Simulation summary

Crystal & Case & Functional & Remark & Result \\
\hline
F_O in the TiN(001)/m-HfO2(010)/TiN(001) stack with 3.7 excess O per nm² & 2.0 Å from the outermost atomic plane of the electrode at interface 1, coordinated by 2 Hf and 1 Ti, 9.4×10¹³ cm⁻² & DFT-HSE06 & one site in one model & number of Bader electrons that the electrode gains from the defect 0.44; Bader charge of the F atom -0.84 e \\
O_i in a stack of amorphous SiO2 between Ru(0001) electrodes at 1.1 excess O per square nanometre & d = 1.2 Å from the electrode's outermost plane, interface 1, 10.5×10¹³ cm^-2 & DFT-r2SCAN & one site in one model & number of Bader electrons that the electrode gains from the defect -0.90; length of the O atom's shortest bond, to Ru 1.98 Å; Bader charge of the O atom -0.92 e \\
oxygen vacancy in a Ti3AlC(001)/a-HfO2/Ti3AlC(001) electrode stack & 1.8 Å from the outermost atomic plane of the electrode at interface 1, coordinated by 1 Al and 2 Hf, 7.2×10¹³ cm⁻² & LAK & one site in one model & number of Bader electrons that the electrode gains from the defect 1.08 \\
oxygen vacancy in Ru(0001)/a-HfO2/Ru(0001) stack & site in the amorphous HfO2 film with 3 Hf bonds, 3.3 Å from the electrode's outermost plane at interface 1, 10.5×10¹³ cm⁻² & DFT-r2SCAN & one site in one model & number of Bader electrons that the electrode gains from the defect 0.71; shortest distance across the vacancy, Hf-Hf 3.93 Å \\
oxygen vacancy in W(110)/a-Al2O3/W(110) stack & 1.4 Å from the outermost atomic plane of the electrode at interface 1, coordinated by 1 Al and 3 W, 8.8×10¹³ cm⁻² & LAK & one site in one model; unstable Bader basins & number of Bader electrons that the electrode gains from the defect 0.99 \\
an O vacancy in a stack of amorphous Al2O3 between TiN(001) electrodes with 5.2 more O per nm² & 1.9 Å from the electrode's outer plane at interface 1, at a site bonded to 2 Al + 1 Ti, 8.6×10¹³ per cm² & DFT-r2SCAN & one site in one model & number of Bader electrons that the electrode gains from the defect 0.75; shortest distance across the vacancy, Ti-Al 3.54 Å \\
C_O substitutional defect in the TaN(001)/m-HfO2(001)/TaN(001) heterostructure & 2.2 Å from the outermost atomic plane of the electrode at interface 1, coordinated by 2 Hf and 1 Ta, 7.5×10¹³ cm⁻² & DFT-HSE06 & one site in one model; unstable Bader basins & number of Bader electrons that the electrode gains from the defect -0.65; Bader charge of the C atom -1.92 e \\
W on Zr's site in a stack of orthorhombic Hf0.5Zr0.5O2 between W(001) electrodes with 6.0 more O per nm² & interface 1, 2.6 Å from the electrode's outermost plane, site with 7 O neighbours, 7.5×10¹³ per cm² & DFT-HSE06 & one site in one model & number of Bader electrons that the electrode gains from the defect 0.19; Bader charge of the W atom 2.44 e \\